Simulation summary

hydroxylated m-HfO2(001) slab with 7.6 bridge-bonded OH per nm² of surface, B atom (in B2H6; bonded to 3 H, and to O of the surface) of reacted B2H6 (rearranged), surface concentration Γ = 0.95 nm⁻² by PBEsol ΔSCF on r2SCAN+rVV10 geometries (remark: its lab check passed, but had no case like this; other products may be lower) -> B 1s core-level binding energy (CLBE, from the surface's pre-adsorption vacuum level, aligned to one measured peak) 195.08 eV
(001)Si/SiO2 structure, added B atom (bonded to 1 H at 1.39 Å and 3 Si at 2.06 to 2.07 Å; 3.9 Å into the Si from the interface) at B on Si's site with added H (charge 0; 3.5 Å into the Si from the interface) in a stack by HSE06 ΔSCF (remark: atoms' shifts narrowly missed their lab check; one small model of the interface) -> B 1s BE (vs. Si VBM, calibrated to one measured peak) 188.38 eV
β-Si3N4(10-10) with 4.5 NH2 and 4.5 NH per nm², B atom (bonded to 3 Cl, and to N of the surface) of intact adsorbed BCl3, coverage 0.76 per nm² by r2SCAN ΔSCF on r2SCAN+rVV10 geometries (remark: its lab check passed, but had no case like this) -> B 1s core-level binding energy (CLBE, from the surface's pre-adsorption vacuum level, aligned to one measured peak) 197.09 eV